Simulation summary

Compound	Space group	Method	RPBE adsorption energy of N2 [eV]
tetragonal Li8MgNi(001) surface	P4mm, #99	RPBE	-0.11